TPSS predicts that trigonal SrCaAu2Sn2 in P-3m1, #164 has a density of states within about 0.2 eV of the Fermi level of 0.345 states/eV per atom. HSE06 predicts that orthorhombic TiAu3 in Pmmn, #59 has a density of states within about 0.2 eV of the Fermi level of 0.405 states/eV per atom. PBEsol+SOC gives tetragonal Ge9Sn in I-4, #82 (+1.6% biaxial strain in the (001) plane, other dimensions held) a density of states within about 0.2 eV of the Fermi level of 0.025 states/eV per atom. r2SCAN predicts that orthorhombic Mn4OsGe in Cmmm, #65 has a density of states within about 0.2 eV of the Fermi level of 0.836 states/eV per atom, a spin polarisation near the Fermi level of 6.62 % and a largest spin moment on one atom of 2.692 μB. HSE06 predicts that tetragonal Ca2IrNi3P4 in P-4m2, #115 has a density of states within about 0.2 eV of the Fermi level of 0.426 states/eV per atom. LDA gives trigonal FeAu2In2 in P-3m1, #164 a density of states within about 0.2 eV of the Fermi level of 0.879 states/eV per atom, a spin polarisation near the Fermi level of -70.77 % and a largest spin moment on one atom of 3.034 μB. PBEsol gives monoclinic Sc2CoGaGe in C2/m, #12 (-4.5% uniaxial strain along [100]) a density of states within about 0.2 eV of the Fermi level of 0.660 states/eV per atom, an energy relative to the unstrained cell of 16.25 meV/atom and a uniaxial stress, positive in tension of -6.949 GPa. MS2 gives hexagonal vanadium digermanide in P6222, #180 (+2% biaxial strain in the (0001) plane) (remark: doubtful: the average over energy may be far from the value at the Fermi level itself, and can even change the other way) a density of states within about 0.2 eV of the Fermi level of 0.582 states/eV per atom. rev-vdW-DF2 gives monoclinic W2Ru3Ni in Cm, #8 a density of states within about 0.2 eV of the Fermi level of 1.077 states/eV per atom. r2SCAN gives monoclinic PtNi3Ge4 in Pm, #6 (+4.5% uniaxial strain along [010]) a density of states within about 0.2 eV of the Fermi level of 0.332 states/eV per atom, an energy relative to the unstrained cell of 10.34 meV/atom and a uniaxial stress, positive in tension of 5.076 GPa. LDA gives cubic DyPtPb in F-43m, #216 (on the lattice of DyAuPb) a density of states within about 0.2 eV of the Fermi level of 5.966 states/eV per atom, a mean Fermi velocity of 0.524 10⁵ m/s, a spin polarisation near the Fermi level of -83.13 % and a largest spin moment on one atom of 4.751 μB. LDA predicts that rhombohedral tantalum(IV) selenide in R3m, #160 (at 6 GPa) has a density of states within about 0.2 eV of the Fermi level of 0.746 states/eV per atom and a mean Fermi velocity of 3.057 10⁵ m/s.